formula; symmetry; system; theory; remark; principal ²⁹Si hyperfine value (smallest in size) [MHz]; principal ²⁹Si hyperfine value (middle in size) [MHz]; principal ²⁹Si hyperfine value (largest in size) [MHz]
diamond cubic silicon; -; Ta_Si, charge 0, spin 1/2, about D2d symmetry, nucleus: Si with 4 Si at 2.35 to 2.36 Å, 5.98 Å from the atom with the most spin, mean of 8 alike; HSE06; the isotropic part lacks core polarization; -0.67; -0.76; -1.48
4H-silicon carbide; P6_3mc; O_C-B_C associate, 4H polytype, charge 0, spin 1/2, on the hexagonal site of C and the quasi-cubic site of C, about Cs symmetry, nucleus: Si with 4 C at 1.88 to 1.89 Å, 2.91 Å from the atom with the most spin; HSE06; the isotropic part lacks core polarization; -19.8; -21.0; -27.0
beta-silicon nitride; P6_3/m; O_i-Al_Si associate, charge +1, spin 1, about C1 symmetry, nucleus: Si with 4 N at 1.71 to 1.78 Å, 1.78 Å from the atom with the most spin; HSE06; the isotropic part lacks core polarization; 11.4; 11.9; 12.1
alpha-quartz SiO2; P3221; Sn on Si's site next to a vacancy of O, charge -1, spin 1/2, about C1 symmetry, nucleus: Si with 3 O at 1.63 to 1.64 Å, 2.7 Å from the atom with the most spin; HSE06; the isotropic part lacks core polarization; -783; -786; -877